Formula	Symmetry	System	Functional	Remark	Result
Pt2Th	I4/mmm, tetragonal	-	r2SCAN	-	bulk modulus 159 GPa
Al2Te2O5(TeO3)2	P1	(100) surface	r2SCAN	-	surface energy per unit area 0.45 J/m^2
Zn2HgTe3	Imm2, orthorhombic	temperature: 300	r2SCAN	-	lattice thermal conductivity along the c axis at 300 K (BTE, r2SCAN) 2.00 W/m·K
Fe2CoAl	F-43m	-	Meep, on r2SCAN	-	dense-line contrast of the mask 96.9 %; best focus (BF) difference between two pitches on the photomask 6.5 nm
Nb2NdCsO7	Pmc2_1, orthorhombic	-	r2SCAN	-	crystallographic density Dx 5.66 g cm⁻³; energy above the lowest-energy combination of other phases 13 meV atom⁻¹
Mn3Ni34O40	I4/mmm, tetragonal	-	r2SCAN+U	-	bulk modulus 195 GPa
CdHgMg2Te4	I-42m, tetragonal	-	r2SCAN+rVV10	-	κ_lat along the a axis at 300 K from the phonon Boltzmann equation in r2SCAN 1.81 W/m·K; component of the lattice thermal conductivity tensor along b at 300 K (DFT-r2SCAN, BTE) 1.81 W/m·K; lattice thermal conductivity along the c axis at 300 K (BTE, r2SCAN) 1.26 W/m·K; phonon mean free path at which the normalized cumulative κL reaches 0.5 (BTE with r2SCAN, T = 300 K) 32.2 nm; mean κ_lat at 300 K with no phonon–isotope scattering (r2SCAN phonon BTE) 1.65 W/m·K; four-phonon (4ph) share of scattering among the phonons responsible for heat transport at 300 K from the Peierls–Boltzmann equation in r2SCAN 28.0 %
tin selenohypodiphosphate (Sn2P2Se6)	P2_1/c, monoclinic	-	r2SCAN's bands fitted to HSE06's (with spin-orbit coupling)	-	band-gap energy of the bands employed, from HSE06 with spin-orbit coupling (SOC) 1.67 eV
(101) monoclinic strontium metaniobate surface	-	-	r2SCAN	-	surface energy per unit area 1.00 J/m^2
Cs6Hg4Cd	P63mc	-	r2SCAN+rVV10	-	crystallographic density Dx 5.08 g cm⁻³; energy above the lowest-energy combination of other phases 26 meV atom⁻¹; E_coh per atom 0.98 eV atom⁻¹; density of states at the Fermi level 0.53 per eV per atom
Ag2CuSbTe4	I-42m	-	r2SCAN+rVV10	-	crystallographic density Dx 6.16 g cm⁻³; energy above the lowest-energy combination of other phases 78 meV atom⁻¹; E_coh per atom 2.92 eV atom⁻¹; density of states at the Fermi level 0.32 per eV per atom
(112) In5NiHo surface	P4/mmm, tetragonal	treated as non-magnetic	r2SCAN+rVV10	-	surface energy per unit area 0.90 J/m^2
thallium tungstate (Tl2WO4)	C2, monoclinic	-	DD-RSH-CAM with spin-orbit coupling	-	calculated DD-RSH-CAM Eg(min. direct) − Eg(fundamental) 0.28 eV
LiBO2	I-42d	temperature: 300	Boltzmann equation in the hybrid HSE06	-	mean phonon thermal conductivity at 300 K from Boltzmann transport with the HSE06 hybrid functional 36.65 W/m·K; lowest directional lattice thermal conductivity at 300 K from the Boltzmann transport equation with HSE06 35.84 W/m·K; lattice thermal conductivity anisotropy ratio κ_max/κ_min at 300 K (BTE, HSE06) 1.07; average fractional linewidth Γ/ω at T = 300 K from the HSE06 phonon BTE 0.80 %; wave-like tunneling fraction of κL at 300 K from the Boltzmann transport equation with HSE06 1.00 %
(510) GaMgAgTe3 surface	C222_1, orthorhombic	-	r2SCAN+rVV10	perhaps lowered by a distortion	surface energy per unit area 0.46 J/m^2
(33-1) Sn6Te5 surface	C2/m, monoclinic	-	r2SCAN+rVV10	perhaps lowered by a distortion	surface energy per unit area 0.23 J/m^2